Calculated properties

Formula  Symmetry  Case  experiment  Method  Calculated band gap [eV]
SSeZr  P3m1, trigonal  -  SSeZr (P-3m1): band gap = 1.46 eV (single crystal, n-type, approximate)  HSEsol  1.26
calcium selenate  F-43m, cubic  -  -  HSE06@PBE  4.39
CrNaTe2  R-3m, rhombohedral  -  -  revPBE  0.19
S2Se3TeZn6  P3m1, trigonal  +1.5% shear strain between [0001] and [1-100]  -  PBE+D3(BJ)+U  0.55
TlNa2AgO2  I4mm  -  -  PBE+D3  1.07
BaO9Pb3Sr2  P-3m1, trigonal  on the lattice of BaSr2Ti3O9  -  GGA-PBEsol  0.27
Au4BiIn  R3, rhombohedral  -1.5% uniaxial strain along [0001]  -  GGA-PBEsol  0.00
CMo2N2Nb  P-6m2, hexagonal  -  -  GGA-PBE  0.00